{"compound": "CdZnPb₂As₄", "space_group": "I-4", "method": "Boltzmann equation in r2SCAN+rVV10", "remark": "without scattering by electrons; metallic, and in good metals electrons carry most of the heat; the lattice part leaves out scattering by electrons, so may be too high", "ratio of κL in the most conductive direction to that in the least conductive at 300 K (Boltzmann transport, r²SCAN)": 1.10, "300 K lattice thermal conductivity (LTC) in the lowest-κ direction from r2SCAN Boltzmann transport calculations [W/(m K)]": 7.39, "mean phonon thermal conductivity κph at 300 K calculated using r2SCAN with van der Waals corrections [W/(m K)]": 7.89}